Computed values

According to r²SCAN+rVV10, a Si dangling bond (backed by two Si and one O) near the interface of HfO2 on Si(001) (0.4 Å into the Si from interface 1, the upper (001) face of Si against HfO2, total charge 0, reaction: Si-H + NH3 → Si-NH2 + H2) (remark: one path at one site in one model; the products have a lower arrangement; not checked against measurements) has a final-state energy relative to the isolated neutral passivated site and gas-phase NH₃ of -0.18 eV.
According to r2SCAN meta-GGA, a Si dangling bond (three O back bonds) near the SiO₂/Si(001) interface (model 3) (3.6 Å into the amorphous SiO2 from interface 2, total charge 0, reaction: Si-H + NH3 → Si-NH2 + H2) (remark: one path at one site in one model; the products have a lower arrangement; not checked against measurements) has a final-state energy relative to the isolated neutral passivated site and gas-phase NH₃ of -0.29 eV.